First-principles data

- YNbO4 (space group I41/amd, tetragonal), shear strain of +3% between the [100] and [001] directions: GGA-PBEsol calculated smallest direct gap 4.087 eV [measured: unstrained YNbO4 (C2/c): band gap = 4.1 eV]
- Fe4AlGe3 (space group Im-3m, cubic): HSE (remark: doubtful: the reference from which the result counts may be unsound) energy of mixing from FeAl and FeGe in the Pm-3m structure -100.1 meV/atom
- Ga4AlP2Sb3 (space group Cm, monoclinic): MS-B86bl volume 25.5 Å³ per atom
- Li2Ba2ZrSe4S (space group Cm, monoclinic): DFT-LDA (remark: doubtful: it includes the strain energy of another functional's geometry) energy of mixing from Li2Ba2ZrS5 and Li2Ba2ZrSe5 in the C2/m structure 7.704 meV/atom
- tetragonal MoO2, shear strain of +2.4% between the [110] and [001] directions: GGA-PBEsol density of states within about 0.2 eV of the Fermi level 0.548 states/eV per atom, spin polarisation near the Fermi level 35.55 %, largest spin moment on one atom 1.200 μB, energy relative to the unstrained cell 2.005 meV/atom, shear stress 2.373 GPa
- B7NP6 (space group R3, rhombohedral), at the lattice parameters of B7NAs6: r²SCAN static dielectric constant 9.4
- Zn3Se2Te (space group Pmm2, orthorhombic): Stillinger-Weber (force field) lowest optical phonon at the zone centre (negative if imaginary) 53.96 cm⁻¹
- Ca4CoCuAg2N2 (space group I4/mmm): r²SCAN lowest optical phonon at the zone centre (negative if imaginary) 44.72 cm⁻¹
- Mg3SSeTe (space group Imm2): HSE calculated smallest direct gap 2.945 eV
- PtCoO2 delafossite, (0001) biaxial strain, ε∥ = +2.4%, ε⊥ = 0: HSE lowest optical phonon at the zone centre (negative if imaginary) 166.8 cm⁻¹
- Ti3RhCo2 (space group P4/mmm, tetragonal): PET-OMat-S (machine-learned potential) lowest optical phonon at the zone centre (negative if imaginary) 89.90 cm⁻¹
- BaZrO3 (space group I4/mcm), +3% biaxial strain in the (001) plane, other dimensions held: DSH calculated band gap 5.69 eV [measured: unstrained BaZrO3 (cubic perovskite, Pm-3m): band gap = 5.3 eV]